Formula	Space group	Case	Theory	Remark	Result
CoRhTe2Br2	Pm, monoclinic	-	PBEsol	doubtful: it includes the strain energy of another functional's geometry	mixing energy relative to CoTeBr and RhTeBr in the R3m structure 6.844 meV per atom
zinc metasilicate ilmenite	-	substitutional As impurity at the Si site, 1/8 substitution	PBEsol	-	ΔE_sub 6.11 eV
Sc2In2GaN5	R-3m	neutral N vacancy (next to 6 In), 30-atom cell, from the pure elements	r²SCAN	-	defect formation enthalpy ΔHf 2.36 eV
lanthanum gold germanide (La2AuGe)	Fm-3m, cubic	(110) slab, 7.9 Å slab	r²SCAN	-	WF 3.07 eV
intermetallic Co4Ga3Sn	R-3m, rhombohedral	substitutional Al impurity at the Sn site, 1/4 substitution	r2SCAN+rVV10	doubtful	near-Fermi-level density of states (DOS, window half-width ≈ 0.4 eV) 0.372 states/eV per atom; spin polarization ratio near the Fermi energy 13.76 %; net spin magnetic moment per cell 8.38 μ_B; largest local spin magnetic moment μ_spin 0.954 μ_B
intermetallic NiAg2Cu4(11-20) surface	R3m, rhombohedral	4.0 Å slab	WC	doubtful: it includes the strain energy of another functional's geometry	surface energy per unit area 1.81 J m⁻²
intermetallic W6PtNi	P4/mmm, tetragonal	-	r²SCAN	-	unit cell dimension a 3.937 Å; c lattice constant 7.789 Å
HfGe2SiO8	C2/m, monoclinic	neutral O monovacancy (next to 2 Ge and 1 Si), calculated in a cell of 24 atoms	HSE06	-	avg. 1NN radial relaxation around the defect (+ outward, − inward) -0.082 Å; maximum atomic displacement in the host lattice 0.718 Å